MgNi2F6 (P-31m) by r²SCAN => magnetization M 0.4 μ_B/atom